DFT results

* cubic intermetallic NbMo (space group Pm-3m, no. 221): PBEsol+DMFT largest paramagnetic-state d-shell local moment at long times 0.022 μB, largest instantaneous d-shell moment m_inst 1.750 μB, effective mass enhancement 1.093
* orthorhombic Sr2CuO3 (strontium copper oxide) (space group Immm, no. 71): PBEsol+DMFT largest paramagnetic-state d-shell local moment at long times 0.142 μB, largest instantaneous d-shell moment m_inst 0.759 μB, effective mass enhancement 1.610